Simulation summary

Task: estimate the PET-MAD-S 1.6 (machine-learned potential) result for intermetallic CaYZn2Ga2 in P-3m1 (-1% biaxial strain parallel to (0001)).
Answer: ΔE vs. the undeformed cell 1.856 meV per atom and average in-plane stress (tensile positive) -1.431 GPa

Q: What does GGA-PBEsol give for tetragonal Mo2B in I4/mcm (-3% biaxial strain in the (100) plane)?
A: The ΔE vs. the undeformed cell is 38.68 meV per atom and the average in-plane stress (tensile positive) is -17.73 GPa.

Task: estimate the GFN1-xTB (tight binding) result for SnPb4Se2Te3 in R-3m (+1.5% biaxial strain parallel to (0001)).
Answer: ΔE vs. the undeformed cell 2.996 meV per atom and average in-plane stress (tensile positive) 1.147 GPa

Task: estimate the r²SCAN result for Sc2OS2 in P4/nmm (+3.6% biaxial strain parallel to (001)).
Answer: ΔE vs. the undeformed cell 28.05 meV per atom and average in-plane stress (tensile positive) 6.864 GPa

Task: estimate the SevenNet-l3i5 (machine-learned potential) result for SnAg4SiS2Te4 in Cm (uniaxial strain ε = +2.4% along [010]) (remark: doubtful: it relaxed to a cell whose proportions differ from the given one's by over 8%).
Answer: ΔE vs. the undeformed cell 0.902 meV per atom and applied uniaxial stress (σ > 0 for tension) 0.427 GPa

Q: What does EAM (force field) give for intermetallic TiCu2Al in Fm-3m (+1.2% biaxial strain parallel to (111))?
A: The ΔE vs. the undeformed cell is 1.901 meV per atom and the average in-plane stress (tensile positive) is 1.699 GPa.

Task: estimate the r²SCAN result for intermetallic Cd3In2Al in Cmmm (-2.4% biaxial strain parallel to (001)) (remark: doubtful).
Answer: ΔE vs. the undeformed cell 7.138 meV per atom

Q: What does PET-MAD-S 1.6 (machine-learned potential) give for AlIn4P4Sb in Imm2 (-3% biaxial strain parallel to (001))?
A: The ΔE vs. the undeformed cell is 12.76 meV per atom and the average in-plane stress (tensile positive) is -2.669 GPa.

Q: What does PET-OMat-S (machine-learned potential) give for Ge2Sn4Se5Te in P3m1 (under +4.5% shear between [1-100] and [11-20])?
A: The ΔE vs. the undeformed cell is 4.081 meV per atom and the shearing stress is 1.049 GPa.

Task: estimate the r²SCAN result for PdSiTe in Pca21 (+2% biaxial strain parallel to (100)).
Answer: ΔE vs. the undeformed cell 9.866 meV per atom and average in-plane stress (tensile positive) 3.631 GPa

Q: What does MACE-MPA-0 (machine-learned potential) give for intermetallic Sc5IrIn4 in P4/mmm (-0.5% biaxial strain parallel to (001))?
A: The ΔE vs. the undeformed cell is 0.218 meV per atom and the average in-plane stress (tensile positive) is -0.342 GPa.

Task: estimate the PET-OMAD-S (machine-learned potential) result for beta-SnS in Cmcm (+3% biaxial (001) strain at constant perpendicular cell length).
Answer: ΔE vs. the undeformed cell 10.51 meV per atom and average in-plane stress (tensile positive) 2.227 GPa